First-principles data

CuPt-ordered In0.5Al0.5P
functional: DFT-LDA
volume: 23 Å³ per atom

TiSiC2 (space group P-4m2)
functional: DFT-LDA
remark: doubtful: it includes the strain energy of another functional's geometry
formation energy: 0.0 eV per atom

rhombohedral Cd4HgS4Se (space group R3m)
functional: Stillinger-Weber (force field)
remark: without LO-TO splitting
highest zone-center phonon: 377 cm⁻¹

Mg2SnSiO6 (space group C2/m)
functional: TPSSh
calculated band gap: 4.0 eV

orthorhombic SrAl2GaGe (space group Imm2)
functional: DFT (PBEsol)
phonon-limited resistivity at 300 K: 25 μΩ cm

hexagonal IrRuGe (space group P-62m)
functional: rev-vdW-DF2
volume: 15 Å³ per atom

cubic ordered W0.5Mo0.5 (space group Fd-3m)
functional: DFT-LDA
volume: 15 Å³ per atom

Y4ZrSc3P4 (space group C2/m)
functional: DFT (r2SCAN)
density of states within about 0.4 eV of the Fermi level: 0.996 states/eV per atom
highest zone-centre vibration of the computed cell: 280.7 cm⁻¹
energy of mixing from YScP and YZrP in the I4/mmm structure: 8.840 meV/atom

orthorhombic CaLuNO (space group Pmma)
functional: DFT (r2SCAN)
density: 6.344 g/cm³
mean distance to the nearest neighbour: 2.227 Å
lattice constant a: 4.734 Å
lattice constant b: 3.997 Å
lattice constant c: 6.779 Å
mean distance from the Ca site to its 5 nearest neighbours: 2.354 Å

IO2F (space group Cc), +3% biaxial strain in the (010) plane, other dimensions held
functional: PET-OMat-S+D3(BJ) (machine-learned potential)
lowest optical phonon at the zone centre (negative if imaginary): 76.62 cm⁻¹

ScZrRu2 (space group Fm-3m)
functional: DFT (r2SCAN)
electron-phonon coupling constant λ: 0.138
electrons' mean free path at 300 K: 27.98 nm

TlSe-type In0.5Ga0.5Te, biaxially strained by -1% in the (110) plane
functional: DFT (PBEsol)
remark: doubtful
lowest optical phonon at the zone centre (negative if imaginary): -41.52 cm⁻¹

rhombohedral Ta2CoAl3 (space group R-3m), under uniaxial strain of +1% in the [11-20] direction
functional: DFT (r2SCAN)
lattice constant a: 5.065 Å
lattice constant c: 11.76 Å
density: 9.508 g/cm³
mean distance to the nearest neighbour: 2.589 Å
shortest distance from Co to its first shell of neighbours: 2.444 Å
longest distance from Co to its first shell of neighbours: 2.450 Å

orthorhombic ZrV5Ga2N2 (space group Amm2)
functional: DFT (r2SCAN)
lattice constant a: 8.307 Å
lattice constant b: 2.977 Å
lattice constant c: 10.17 Å
density: 6.780 g/cm³
mean distance to the nearest neighbour: 2.144 Å

orthorhombic TaNb3AsBi3 (space group Pmm2)
functional: hybrid DFT (HSE06)
formation energy: 0.0 eV per atom

trigonal Mg2CdZn3O6 (space group P3m1), biaxially strained by +1.6% in the (10-10) plane
functional: DFT-LDA
volume: 10 Å³ per atom